When Hf$_2$Ta$_2$C$_3$ in C2/m is calculated with RPA@r²SCAN, the ΔE$_f$ is -0.86 eV atom⁻¹. When Pt$_6$Mn$_5$Al in C2/m is calculated with MACE-MPA-0 (machine-learned potential) (remark: not the ground state), the ΔE$_f$ is -0.39 eV atom⁻¹. We ran RPA@r²SCAN on Ti$_4$C$_5$ in I4/m and found that its ΔE$_f$ is -0.04 eV atom⁻¹. When Al4NAsSb2 in P3m1 is calculated with r2SCAN, the ΔE$_f$ is -0.22 eV atom⁻¹. We ran PBEsol on CsKSF$_6$ in P312 and found that its ΔE$_f$ is -2.15 eV atom⁻¹. When Pd$_5$Hf in Cmmm is calculated with PBEsol, the ΔE$_f$ is -0.65 eV atom⁻¹. When ordered Mg$_{0.4}$Zn$_{0.6}$Se in Imm2 is calculated with SevenNet-0+D3(BJ) (machine-learned potential), the ΔE$_f$ is -0.89 eV atom⁻¹. When PbBi3Fe3TiO12 in R3 is calculated with BEEF-vdW (remark: doubtful: it includes the strain energy of another functional's geometry), the ΔE$_f$ is -1.49 eV atom⁻¹. We ran SCAN on Pb5Bi2O2 in P4/mmm and found that its ΔE$_f$ is -0.44 eV atom⁻¹. When Mn$_3$Al$_5$ in P4/mmm is calculated with LDA, the ΔE$_f$ is -0.21 eV atom⁻¹. When Pb2ZrTiO6 in P4mm is calculated with PBEsol, the ΔE$_f$ is -2.48 eV atom⁻¹. We ran HSE06 on MgSbSe2I in C2/m and found that its ΔE$_f$ is -0.81 eV atom⁻¹. When ordered NaMg$_{0.5}$Hg$_{0.5}$F$_3$ in R3 (R3 order with 50% unlike pairs) is calculated with PET-MAD-S 1.6 (machine-learned potential), the ΔE$_f$ is -2.82 eV atom⁻¹. When Cs$_2$NiIClBr$_2$ in Pm is calculated with r2SCAN, the ΔE$_f$ is -1.44 eV atom⁻¹. We ran r2SCAN on CrRh$_2$Te$_4$ in C2/m (remark: doubtful: it includes the strain energy of another functional's geometry) and found that its ΔE$_f$ is -0.41 eV atom⁻¹. We ran PET-OMat-S (machine-learned potential) on CuSn$_5$Sb$_4$ in I4/mmm and found that its ΔE$_f$ is 0.08 eV atom⁻¹.